Computed values

Compound, Symmetry, System, Method, Remark, Result, lab value
BiSb3Te6, P1, "neutral Te vacancy (site 2 of 6), 30-atom cell", r2SCAN+D3(BJ), -, mean outward NN displacement Δr around the defect -0.172 Å; max. displacement of host atoms 0.579 Å, -
rock-salt hafnium carbide, "Fm-3m, no. 225", "(001)-oriented surface, 4.6 Å thick film", MACE-MPA-0 (machine-learned potential), -, γ_surf 1.99 J/m^2, "HfC (phase not stated): mean surface energy 2.13 J/m² (1723 K, multiphase equilibrium)"
GaIn3SSe3, "P3m1, no. 156", "neutral sulfur on the selenium site (site 3 of 3), relative to the pure elements, supercell of 32 atoms", r2SCAN+D3(BJ), -, E_form -0.23 eV, -
HfTiSi2 (hafnium titanium silicide), "Pmc2_1, no. 26", "titanium-site manganese, 1-in-8 replacement", r2SCAN+rVV10, doubtful: it includes the strain energy of another functional's geometry, substitution energy 1.76 eV, -
VP2O7, P21, -, r²SCAN, -, magnetization M 0.10 μB/atom, -
Ti2CSn MAX phase, P63/mmc, "Sb substituting for Sn, 1 in 8", GGA-PBE, -, D(E) averaged from about 0.4 eV below to about 0.4 eV above EF 0.506 states/eV per atom, -
A15 Nb3Ge, Pm-3n, "Zr substituting for Nb, 1 in 24", r²SCAN, -, "cell parameter a 5.160 Å; ⟨dNN⟩ (dopant site, 14-fold coordination) 3.031 Å; relative variation of the volume per atom 0.786 %", -
HfTiO4 (hafnium titanate), "P-42_1m, no. 113", "(100)-oriented surface, 9.5 Å thick film", MACE-MPA-0 (machine-learned potential), -, γ_surf 0.79 J/m^2, -
SrBi2O6 (strontium bismuth oxide), "P-31m, no. 162", "(11-20)-oriented surface, 8.4 Å thick film", r²SCAN, -, average nearest-neighbor distance ⟨dNN⟩ 2.104 Å; z_max − z_min of the slab's atomic positions 7.556 Å; shortest interatomic distance 1.957 Å, -
YRu3B2 (yttrium ruthenium boride), "P6/mmm, no. 191", "neutral vacant ruthenium site, relative to the pure elements, supercell of 36 atoms", GGA-PBEsol, -, E_form 2.65 eV, -
β-GaInO3, -, "(100)-oriented surface, 12.7 Å thick film", HSE, -, theoretical lowest direct bandgap 3.468 eV, "bulk GaInO3 (β-Ga2O3 type, C2/m): band gap 3.3 eV (approximate)"
RuWO5, Amm2, under +0.75% of biaxial strain in the (100) plane (on the ordered crystal's own axes), r²SCAN, "doubtful: the average over energy may be far from the value at the Fermi level itself, and can even change the other way", D(E) averaged from about 0.4 eV below to about 0.4 eV above EF 0.237 states/eV per atom, -
TiAl3 (titanium trialuminide), "C2/m, no. 12", "titanium-site hafnium, 1-in-6 replacement", SevenNet-l3i5 (machine-learned potential), -, substitution energy 0.29 eV, -
WCu intermetallic, "Cmme, no. 67", -, LDA, -, volume 13.4 Å³ per atom, -
half-Heusler MnNiSb, -, "(110)-oriented surface, 8.2 Å thick film", LDA, -, E_vac − EF 4.37 eV, -
NbBi intermetallic, "I4_1md, no. 109", "(110)-oriented surface, 5.5 Å thick film", WC, -, E_vac − EF 4.38 eV, -
BaSrTa2O6, P4/mmm, "F substituting for O (site 1 of 3), 1 in 24", GGA-PBEsol, -, substitution energy 1.69 eV, -
Ti3IrSi4 (titanium iridium silicide), "Pm, no. 6", "silicon-site zinc (site 1 of 4), 1-in-16 replacement", GGA-PBEsol, -, substitution energy 0.77 eV, -
AlBN2, P3m1, "Fe substituting for Al, under -1.6% of biaxial strain in the (0001) plane, 1 in 9", GGA-PBE, -, cell spin magnetic moment 5 μ_B; maximum local spin moment 3.349 μ_B, -
MgCd3O4 (magnesium cadmium oxide), "Amm2, no. 38", "(010)-oriented surface, 8.7 Å thick film", GGA-PBE, -, VBM depth below vacuum 5.35 eV, -
WTe2 (tungsten ditelluride), "R3m, no. 160", "atomically thin sheet, layer count 1", PET-MAD-S 1.6 (machine-learned potential), doubtful: it includes the strain energy of another functional's geometry, formation energy per atom -0.06 eV/atom, -
GeSi5N8, Pm, "neutral Si interstitial, 28-atom cell", RPBE, -, theoretical width of the largest electronic gap close to EF 1.785 eV; theoretical energy gap between occupied and unoccupied states 0.869 eV, -
niobium indium carbide MAX phase, -, "neutral niobium on the indium site, relative to the pure elements, supercell of 32 atoms", r²SCAN, doubtful: it includes the strain energy of another functional's geometry, E_form 0.60 eV, -
S4Se2Zr3, -, "neutral vacant zirconium site (site 2 of 2) in a sheet, 27-atom supercell", GGA-PBEsol, -, E_vac − EF 6.39 eV, -
PtSSe5Sn2, "Cm, no. 8", "atomically thin sheet, 2L", rev-vdW-DF2, -, average nearest-neighbor distance ⟨dNN⟩ 2.582 Å; height difference Δz between the highest and lowest atoms 9.283 Å; average interlayer spacing 5.977 Å, -
GaAlAs2, P3m1, "(11-20) surface, 6.0 Å film", PBE+D3, -, theoretical bandgap 0.88 eV, -
Li2AgCd intermetallic, -, "(100) thin film, thickness ≈ 11 Å, indexed as {110} in the underlying cubic cell, Au substituted for the outermost Ag", GGA-PBE, doubtful, D(E) averaged from about 0.2 eV below to about 0.2 eV above EF 0.385 states/eV per atom, -
α-quartz silica, "P3_221, no. 154", "(0001)-oriented surface, 5.5 Å thick film", vdW-DF, -, electron affinity χ 5.13 eV, "SiO2 (amorphous): electron affinity 0.9 eV (300 K, approximate)"
NaAuCu2Hg2I8, F222, -, GGA-PBEsol, doubtful: it includes the strain energy of another functional's geometry, excess enthalpy over a mechanical mixture of P222 AuCuHgI4 and P222 NaCuHgI4 6.646 meV/atom, -
Ir2RuFe6Ni3, Cmmm, -, r²SCAN, "doubtful: the average over energy may be far from the value at the Fermi level itself, and can even change the other way", D(E) averaged from about 0.4 eV below to about 0.4 eV above EF 0.841 states/eV per atom; spin polarization near EF -47.81 %, -
Ti2CN, P4/mmm, -, GGA-PBE, -, D(E) averaged from about 0.2 eV below to about 0.2 eV above EF 0.322 states/eV per atom; average band velocity magnitude at EF 5.906 10⁵ m/s, -
TiVSi4 (titanium vanadium silicide), "P2_1/m, no. 11", "(010)-oriented surface, 3.6 Å thick film", PET-OMat-S (machine-learned potential), -, γ_surf 1.62 J/m^2, -